DFT results

Nb2N (P-31m), interstitial C, C takes a site of N and pushes that atom out, under 1 bar each of CH4 and H2, if no compound forms by r²SCAN (remark: not checked against measurements; the lowest interstitial has a host atom off its site, which may take a high barrier to reach; in the undisturbed crystal it would dissolve less, bind to vacancies more strongly and perhaps move faster; beyond the dilute limit, so only a formal value) → log10 of the carbon solubility (atoms per host atom) at 100 °C 0.5, log10 of the carbon solubility (atoms per host atom) at 400 °C 2.7, log10 of the carbon solubility (atoms per host atom) at 800 °C 4.0
IrO2 (P42/mnm), interstitial carbon (C_i), host O forced off its site and replaced there by C, exposed to 1 bar CH4 + 1 bar H2, compound formation suppressed by PBEsol on rescaled r2SCAN geometries (remark: not checked against measurements) → log10 of the carbon solubility (atoms per host atom) at 100 °C -58.9, log10 of the carbon solubility (atoms per host atom) at 400 °C -30.4, log10 of the carbon solubility (atoms per host atom) at 800 °C -16.9